Simulation summary

At the r2SCAN+rVV10 level, the reaction Cl* + SiH4 → H* + SiH3Cl on Si0.5Ge0.5(100)-(2×1), with one Cl on each dimer atom (1.22 nm² cell) (remark: one random arrangement of the alloy) shows a H-Ge distance of the bond formed in the reaction, in the product geometry of 1.53 angstrom.